Simulation summary

formula	system	theory	remark	neon partial charge from Bader analysis [e]	Δr_max of the host atoms [angstrom]	distortion energy of the glass matrix [eV]
amorphous GeSe2	one Ne atom, at one cell's lowest site, centred 3.33 Å from the nearest atom of the undisturbed glass, closest contact Ne to Se 3.34 Å, at rest	r2SCAN+rVV10	a learned potential made the glass	-0.04	0.04	0.00
amorphous-phase Sc2O3	one Ne atom, saddle point at a single cell's diffusion bottleneck, whose center is 2.14 Å from the closest atom of the guest-free glass, closest contact d(Ne–Sc) = 2.31 Å	r2SCAN+rVV10	a learned potential made the glass; bonds of the glass change; the gas only turns or shifts at the saddle	-0.06	1.02	1.88
amorphous ZrSiO4	one Ne atom, at one cell's lowest site, centred 2.55 Å from the nearest atom of the undisturbed glass, closest contact Ne to O 2.64 Å, at rest	r2SCAN+rVV10	a learned potential made the glass	-0.03	0.11	0.01